Computed values

Mg4NbRh4Al [Cmmm] was studied in DFT (r2SCAN), where its net spin moment equals 0.00 μB per atom.